{"compound": "Ti3Ag", "space_group": "P4/nmm", "method": "r2SCAN meta-GGA", "real relative permittivity (n² − k²) at 633 nm": -6.6, "imaginary part of the dielectric function at 633 nm": 22}
{"compound": "SrPd3Pt2", "space_group": "P6/mmm", "method": "r2SCAN meta-GGA", "real relative permittivity (n² − k²) at 633 nm": -7.3, "imaginary part of the dielectric function at 633 nm": 19}
{"compound": "niobium diarsenide", "space_group": "C2/m", "method": "r2SCAN meta-GGA", "real relative permittivity (n² − k²) at 633 nm": 21, "imaginary part of the dielectric function at 633 nm": 18}
{"compound": "SrPtSn2Ge", "space_group": "I4mm", "method": "r2SCAN meta-GGA", "real relative permittivity (n² − k²) at 633 nm": 4.0, "imaginary part of the dielectric function at 633 nm": 23}
{"compound": "CaScSi2", "space_group": "Amm2", "method": "r2SCAN meta-GGA", "real relative permittivity (n² − k²) at 633 nm": 8.3, "imaginary part of the dielectric function at 633 nm": 11}
{"compound": "BaCaN", "space_group": "P3m1", "method": "r2SCAN+rVV10", "real relative permittivity (n² − k²) at 633 nm": 6.8, "imaginary part of the dielectric function at 633 nm": 2.1}
{"compound": "Ti3Co2Rh", "space_group": "P4/mmm", "method": "r2SCAN meta-GGA", "real relative permittivity (n² − k²) at 633 nm": 11, "imaginary part of the dielectric function at 633 nm": 17}
{"compound": "YInSn", "space_group": "P3m1", "method": "r2SCAN meta-GGA", "real relative permittivity (n² − k²) at 633 nm": 6.8, "imaginary part of the dielectric function at 633 nm": 19}
{"compound": "Ba2Ni3As4", "space_group": "Fmmm", "method": "r2SCAN meta-GGA", "real relative permittivity (n² − k²) at 633 nm": 10, "imaginary part of the dielectric function at 633 nm": 13}
{"compound": "MgZrTi", "space_group": "P4/nmm", "method": "r2SCAN meta-GGA", "real relative permittivity (n² − k²) at 633 nm": -7.6, "imaginary part of the dielectric function at 633 nm": 26}
{"compound": "Y2RuZn6", "space_group": "P-3m1", "method": "r2SCAN meta-GGA", "real relative permittivity (n² − k²) at 633 nm": 0.64, "imaginary part of the dielectric function at 633 nm": 27}
{"compound": "Ca4In3Ge", "space_group": "Pmm2", "method": "r2SCAN meta-GGA", "real relative permittivity (n² − k²) at 633 nm": 1.3, "imaginary part of the dielectric function at 633 nm": 19}
{"compound": "CaIn2Sb2", "space_group": "R-3m", "method": "r2SCAN+rVV10", "real relative permittivity (n² − k²) at 633 nm": 19, "imaginary part of the dielectric function at 633 nm": 9.6}
{"compound": "Y4PNS2", "space_group": "P2/m", "method": "r2SCAN meta-GGA", "real relative permittivity (n² − k²) at 633 nm": -0.19, "imaginary part of the dielectric function at 633 nm": 3.1}
{"compound": "Sr2Pd4In3Sn", "space_group": "P-4m2", "method": "r2SCAN meta-GGA", "real relative permittivity (n² − k²) at 633 nm": -13, "imaginary part of the dielectric function at 633 nm": 9.1}
{"compound": "YCu4Ge2", "space_group": "P42/mnm", "method": "r2SCAN meta-GGA", "real relative permittivity (n² − k²) at 633 nm": -1.3, "imaginary part of the dielectric function at 633 nm": 16}
{"compound": "ScMg3Cu4", "space_group": "P4/mmm", "method": "r2SCAN meta-GGA", "real relative permittivity (n² − k²) at 633 nm": -14, "imaginary part of the dielectric function at 633 nm": 15}
{"compound": "MgTiAl2", "space_group": "P4/mmm", "method": "r2SCAN meta-GGA", "real relative permittivity (n² − k²) at 633 nm": 4.3, "imaginary part of the dielectric function at 633 nm": 21}
{"compound": "LaYSn6", "space_group": "P4/mmm", "method": "r2SCAN meta-GGA", "real relative permittivity (n² − k²) at 633 nm": -17, "imaginary part of the dielectric function at 633 nm": 24}
{"compound": "Zr2MnRh", "space_group": "Fm-3m", "method": "r2SCAN meta-GGA", "real relative permittivity (n² − k²) at 633 nm": -8.5, "imaginary part of the dielectric function at 633 nm": 16}
{"compound": "Pd6AuZn5", "space_group": "Immm", "method": "r2SCAN meta-GGA", "real relative permittivity (n² − k²) at 633 nm": -6.6, "imaginary part of the dielectric function at 633 nm": 14}
{"compound": "LiLa2Rh4As3", "space_group": "P-4m2", "method": "r2SCAN meta-GGA", "real relative permittivity (n² − k²) at 633 nm": 6.9, "imaginary part of the dielectric function at 633 nm": 16}
{"compound": "ScPt9Al2", "space_group": "P4/mmm", "method": "r2SCAN meta-GGA", "real relative permittivity (n² − k²) at 633 nm": 17, "imaginary part of the dielectric function at 633 nm": 30}
{"compound": "LuPtGe", "space_group": "Pnma", "method": "r2SCAN meta-GGA", "real relative permittivity (n² − k²) at 633 nm": 3.4, "imaginary part of the dielectric function at 633 nm": 14}